Simulation summary

With WC, we obtain for a (100) slab of Hf-Pt-Ga compound Hf$_{2}$PtGa$_{2}$ (No. 12) (9.0 Å thick) (remark: doubtful: it includes the strain energy of another functional's geometry) a surface energy of 1.97 J m-2.

Calculations on the Pt-Ni-Cu compound PtNi$_{2}$Cu$_{4}$ (No. 160) with PET-OMat-S (machine-learned potential) yield a bulk elastic modulus of 174 GPa.

With r²SCAN+D3(BJ)-ATM, we obtain for a phosphorus substitutional on sulfur ($\mathrm{P_{S}}$) (site 3 of 3) in ordered In$_{0.875}$Ga$_{0.125}$Se$_{0.625}$S$_{0.375}$ (No. 156) (1 out of 12) a calculated largest energy gap near the Fermi level of 0.407 eV and a calculated energy separation between the highest filled and lowest empty states of 0.030 eV.

Calculations on a magnesium substitutional on indium ($\mathrm{Mg_{In}}$) (site 2 of 2) in Ti-In compound Ti$_{2}$In$_{5}$ (No. 127) (1 out of 20) with r²SCAN+rVV10 yield a DOS near E$_{F}$ (about ±0.4 eV) of 0.653 states/eV per atom.

With r²SCAN+D3(BJ), we obtain for a tin substitutional on silver ($\mathrm{Sn_{Ag}}$) in chalcopyrite AgAlTe$_{2}$ (1 out of 8) a calculated largest energy gap near the Fermi level of 0.773 eV and a calculated energy separation between the highest filled and lowest empty states of 0.000 eV. Measurements on undoped AgAlTe2 (I-42d) find a band gap of 2.27 eV.

With hybrid DFT (HSE06), we obtain for a silver substitutional on molybdenum ($\mathrm{Ag_{Mo}}$) (site 2 of 2) in Zn$_{3}$Mo$_{2}$O$_{9}$ (zinc molybdenum oxide) (No. 11) (1 out of 4) (remark: doubtful: it includes the strain energy of another functional's geometry) an energy of substitution of 15.53 eV.

Calculations on Au1 C3 Co3 Pd2 Y6 (No. 12) with PET-OMat-S (machine-learned potential) yield an isotropic shear modulus μ (Hill approximation) of 52.21 GPa, an isotropic Young's modulus in the Voigt–Reuss–Hill (VRH) scheme of 135.6 GPa, a maximum phonon frequency at Γ (simulation cell) of 827.1 cm⁻¹, a formation energy referenced to the P4/mmm phases of Y$_{2}$CoPdC and Y$_{2}$CoAuC of -1.045 meV atom⁻¹, a polycrystalline Poisson's ratio ν (Hill average) of 0.298 and a longitudinal acoustic velocity (polycrystalline average) of 5.047 km/s.

Calculations on a (110) slab of Ir-Zn-Ga compound Ir$_{3}$ZnGa$_{2}$ (No. 123) (4.3 Å thick) with PET-MAD-S 1.6 (machine-learned potential) yield a surface energy of 1.90 J m-2.